## Ge(111), with one H on each top Ge atom, etch step (*Ge)SiH2Cl + HF(g) → *GeH + SiH2ClF(g) (HF breaking the last Si-Ge back bond), 1.25 nm² cell
r2SCAN+rVV10 results
new Ge-H bond length in the product: 1.54 Å